First-principles data

V_In near the In0.5Ga0.5As/InP(001) interface, with the In0.5Ga0.5As pseudomorphic (0.8 Å into InP from interface 1, local environment 2 As + 2 P) was studied in r2SCAN (remark: one site in one model; one charge is only metastable; the same calculation in HSE06 missed its lab check), where its (-2/-3) charge transition level above the VBM of In0.5Ga0.5As equals 0.44 eV. Ca-substituted ZnO in the layered hexagonal phase, kept flat, with Ca at 8.33% cation-site occupancy (on a wurtzite-phase (0001) template at +3% epitaxial strain, single quasirandom Zn44Ca4O48 supercell) was studied in r2SCAN+rVV10, where its effective CN of Zn equals 3.8, its mean Zn bond length equals 1.966 angstrom, its effective CN of Ca equals 4.7, its mean Ca bond length equals 2.201 angstrom, its effective CN of O equals 3.7 and its mean O bond length equals 1.978 angstrom.